Simulation summary

- boron nitride (BN) [F-43m], As substitutional on B, q = +1, 1 unpaired spin: DFT-PBEsol (remark: from a small supercell, whose images affect the defect strongly) on-site force constant of As (softest direction) 30.7 eV/Å², on-site force constant of As (intermediate direction) 45.0 eV/Å², on-site force constant of As (stiffest direction) 45.0 eV/Å²
- tetragonal germanium dioxide, As substitutional on Ge, charge state +1: DFT-HSE06 on-site force constant of As (softest direction) 29.2 eV/Å², on-site force constant of As (intermediate direction) 33.3 eV/Å², on-site force constant of As (stiffest direction) 46.8 eV/Å²
- alpha-Al2O3 [R-3c], As on O's site, charge -1: DFT-HSE06 on-site force constant of As (softest direction) 13.4 eV/Å², on-site force constant of As (intermediate direction) 34.4 eV/Å², on-site force constant of As (stiffest direction) 47.1 eV/Å²
- c-indium oxide, As substitutional on O, charge state +1, As relaxed off-center: DFT-r2SCAN on-site force constant of As (softest direction) 9.3 eV/Å², on-site force constant of As (intermediate direction) 16.1 eV/Å², on-site force constant of As (stiffest direction) 24.0 eV/Å²
- magnesium oxide (MgO) [Fm-3m], As substitutional on O, net charge: +1, number of unpaired electrons: 2: DFT-r2SCAN on-site force constant of As (softest direction) 15.8 eV/Å², on-site force constant of As (intermediate direction) 15.8 eV/Å², on-site force constant of As (stiffest direction) 21.3 eV/Å²
- c-boron phosphide, As substitutional on B, charge state +2: DFT-r2SCAN on-site force constant of As (in any direction) 22.1 eV/Å²
- 4H-silicon carbide, As substitutional on Si, 4H, Si(k) site, q = +1: DFT-PBEsol on-site force constant of As (softest direction) 27.5 eV/Å², on-site force constant of As (intermediate direction) 27.9 eV/Å², on-site force constant of As (stiffest direction) 27.9 eV/Å²
- β-silicon nitride [P63/m], As substitutional on Si, q = -1, off-site relaxation to a geometry resembling As_i + neighboring vacancy: DFT-r2SCAN on-site force constant of As (softest direction) 17.2 eV/Å², on-site force constant of As (intermediate direction) 20.4 eV/Å², on-site force constant of As (stiffest direction) 30.0 eV/Å²
- wurtzite zinc oxide [P63mc], As substitutional on O, charge state q = 0, spin S = 1/2: DFT-HSE06 on-site force constant of As (softest direction) 9.0 eV/Å², on-site force constant of As (intermediate direction) 11.9 eV/Å², on-site force constant of As (stiffest direction) 13.5 eV/Å²
- zinc-blende aluminum phosphide [F-43m], As substitutional on P, neutral charge state: DFT-HSE06 on-site force constant of As (in any direction) 12.3 eV/Å²